Simulation summary

Task: estimate the rev-vdW-DF2 result for the band of the antisymmetric C-H stretch of CH3 bonded to Si (6 modes per cell) at the reacting site before the step O-SiMe3* + AlMe3 → O-AlMe2* + SiMe4 (earlier: SiMe3(NMe2) binds at O-H and loses NMe2 as HNMe2) on low-cristobalite SiO₂(101) (single-silanol coverage: 4.9 nm⁻²) (1.6 nm² surface cell).
Answer: mean bond length ⟨r⟩ of the stretching bonds 1.103 Å

Task: estimate the r2SCAN+rVV10 result for the band of the Al-O stretch of OH bonded to two Al (one mode per cell) at the reacting site after the step O-SiMe3* + AlMe3 → O-AlMe2* + SiMe4 (earlier: SiMe3(NMe2) binds at O-H and loses NMe2 as HNMe2) on (0001)-oriented α-Al₂O₃ with a hydroxylated surface (15.3 bridging OH sites/nm²) (1.4 nm² surface cell) (remark: the product may have lower forms).
Answer: mean bond length ⟨r⟩ of the stretching bonds 1.813 Å and axial component of the bond's Cartesian interatomic force constant 11.0 eV/Å²

Task: estimate the rev-vdW-DF2 result for the band of the antisymmetric Ga-C stretch of CH2 bonded to C and Ga (one mode per cell) at the reacting site after the step O-H* + GaEt3 → O-GaEt2* + C2H6 on HfO₂(1̄11) (monoclinic, hydroxylated, terminal OH 2.3/nm², bridging OH 2.3/nm²) (1.3 nm² surface cell) (remark: the product may have lower forms).
Answer: mean bond length ⟨r⟩ of the stretching bonds 1.985 Å

Q: What does r2SCAN+rVV10 give for the band of the C-H stretch of CH3 bonded to two Si (the highest in wavenumber of 3 such; one mode per cell) at the reacting site after the step SiMe3(NMe2) → SiMe3* + NMe2* on clean β-Si₃N₄(0001) surface (1.5 nm² surface cell) (remark: the product may have lower forms)?
A: The mean bond length ⟨r⟩ of the stretching bonds is 1.089 Å and the axial component of the bond's Cartesian interatomic force constant is 31.5 eV/Å².